Computed values

At the r2SCAN+rVV10 level, the reaction [C2H2N3]* + HfCl4 → Cl* + [C2H2N3]HfCl3 at a full inhibitor layer of 1,2,4-triazole (bound by triazole + OH* → C2H2N3* + H2O; 3.4 per nm²) on amorphous SiO2 with 4.1 OH per nm² (1.45 nm² cell) (remark: an unconfirmed saddle; one patch of a glass that a learned potential made; the slab has a lower form) shows a Bader partial charge on the reacting Si atom in the transition-state structure of 3.27 e, a Bader partial charge on the reacting N atom in the transition-state structure of -0.91 e, a Bader partial charge on the reacting Hf atom in the transition-state structure of 2.46 e and a Bader partial charge on the reacting Cl atom in the transition-state structure of -0.75 e.